HSE06-D3(BJ)//r²SCAN+rVV10 run on gaseous InF(OCH3)2 (remark: only r2SCAN+rVV10 has a lab check's verdict) finished: dimerisation energy (per dimer, negative if bound) = -2.29 eV